We ran DFT-r2SCAN on wurtzite BeS (P6₃mc) (at p = 4 GPa) and found that its volume per atom is 14 Å^3/atom. When Sr₂O₅I (C2) is calculated with r2SCAN+D3(BJ)-ATM, the volume per atom is 18 Å^3/atom. We ran BEEF-vdW on AlZrZn₂ intermetallic (Amm2) and found that its volume per atom is 18 Å^3/atom. We ran DFT-HSE06 on Lu₂Ti₂O₇ (lutetium titanium oxide) (C2/m) ([001] axis strained uniaxially by +1.5%) and found that its calculated bandgap energy is 5.6 eV.